With r²SCAN with spin–orbit coupling, we obtain for conduction electrons in Ag$_{2}$HgGeSe$_{2}$S$_{2}$ [Fmm2] (remark: The undoped crystal's own electrons and holes change the coefficient by 10 μV/K or more up to 10¹⁸ per cm³ at 600 K and up to 10¹⁹ at 900 K, and the second set's often at heavier doping and lower temperature too. Those values hang on the gap, and on giving electrons and holes the same relaxation time. r2SCAN usually makes a gap too narrow. HSE06 gives these bands a gap of 0.82 eV) a Seebeck coefficient at 600 K (doping 1e+18 per cm³) of -146 μV/K, a Seebeck coefficient at 600 K (doping 1e+19 per cm³) of -114 μV/K and a Seebeck coefficient at 600 K (doping 1e+20 per cm³) of -52 μV/K.
Calculations on La$_{2}$SiO$_{5}$ (lanthanum oxyorthosilicate) [C2/c] with DFT (r2SCAN) yield a strongest infrared line of 923 cm-1, a strongest infrared line's intensity of 540 km/mol, a total infrared intensity of 6912 km/mol and a highest polar longitudinal frequency of 1000 cm-1.
Calculations on Ba$_{3}$PdAl$_{10}$O$_{20}$ [C2/m] with DFT (r2SCAN) yield a static dielectric constant of 10.0.
Calculations on conduction electrons in Ba$_{3}$YScS$_{6}$ [R$\bar{3}$c] with HSE06 with spin–orbit coupling yield a highest power factor over relaxation time (300 K) of 23 ×10¹⁰ W/(m K² s), a highest power factor over relaxation time (600 K) of 33 ×10¹⁰ W/(m K² s) and a highest power factor over relaxation time (900 K) of 35 ×10¹⁰ W/(m K² s).